Computed values

| compound | symmetry | system | theory | remark | solute–vacancy binding energy (positive = attractive) [eV] |
|---|---|---|---|---|---|
| hexagonal TaSi$_{2}$ | P6$_{2}$22 | vacancy-assisted Ge migration, substitutional on the Si site, paired with V_Si | optB86b-vdW on r²SCAN geometries | not checked against measurements | 0.18 |
| ZrN | Fm-3m | Ag migration by the vacancy mechanism, on Zr's site, paired with a vacancy of Zr | optB86b-vdW on r²SCAN geometries | not checked against measurements | 0.01 |
| TiN | Fm-3m | Zn migration by the vacancy mechanism, on N's site, paired with a vacancy of N | DFT (r2SCAN) | not checked against measurements | 0.03 |
| cubic TaC | Fm$\bar{3}$m | vacancy-assisted Zn migration, substitutional on the C site, paired with V_C | DFT (r2SCAN) | not checked against measurements | 0.09 |
| cubic NiAl | Pm$\bar{3}$m | vacancy-assisted Zn migration, substitutional on the Ni site, paired with V_Ni | PBEsol on r²SCAN geometries | not checked against measurements | 0.06 |
| NiSi | Pnma | Pd migration by the vacancy mechanism, on Si's site, paired with a vacancy of Si, axes b < a < c | optB86b-vdW on r²SCAN geometries | not checked against measurements; may not be converged with the cell's size; the host rearranges differently round the pair and the lone vacancy | -0.01 |
| WSi2 | I4/mmm | Ti migration by the vacancy mechanism, on W's site, paired with a vacancy of W | optB86b-vdW on r²SCAN geometries | not checked against measurements; may not be converged with the cell's size | 0.03 |
| cubic RuTi | Pm$\bar{3}$m | vacancy-assisted W migration, substitutional on the Ti site, paired with V_Ti | optB86b-vdW on r²SCAN geometries | not checked against measurements | 0.18 |
| hexagonal Ti$_{3}$SiC$_{2}$ | P6$_{3}$/mmc | vacancy-assisted Al migration, substitutional on the Si site, paired with V_Si | RPBE on r²SCAN geometries | not checked against measurements | -0.01 |
| tetragonal Mo$_{2}$N | I4$_{1}$/amd | vacancy-assisted W migration, substitutional on the Mo site, paired with V_Mo | DFT (r2SCAN) | not checked against measurements; the host's order may not be its lowest; the perfect host can distort, which makes this less sure; may not be converged with the cell's size | -0.29 |
| tetragonal MoSi$_{2}$ | I4/mmm | vacancy-assisted Cu migration, substitutional on the Mo site, paired with V_Mo | DFT (r2SCAN) | not checked against measurements; may not be converged with the cell's size | 0.27 |
| hexagonal TaN | P$\bar{6}$m2 | vacancy-assisted Ru migration, substitutional on the Ta site, paired with V_Ta | PBEsol on r²SCAN geometries | not checked against measurements | 1.26 |
| cubic HfN | Fm$\bar{3}$m | vacancy-assisted Ta migration, substitutional on the Hf site, paired with V_Hf | DFT (r2SCAN) | not checked against measurements | 0.09 |
| cubic RuAl | Pm$\bar{3}$m | vacancy-assisted Cu migration, substitutional on the Al site, paired with V_Al | PBEsol on r²SCAN geometries | not checked against measurements; a structure wasn't relaxed in its final electronic state; the vacancy wasn't relaxed in its final electronic state | 0.19 |
| cubic TiC | Fm$\bar{3}$m | vacancy-assisted Si migration, substitutional on the Ti site, paired with V_Ti | PBEsol on r²SCAN geometries | not checked against measurements | 0.82 |
| cubic Al$_{3}$Sc | Pm$\bar{3}$m | vacancy-assisted W migration, substitutional on the Al site, paired with V_Al | DFT (r2SCAN) | not checked against measurements | 0.14 |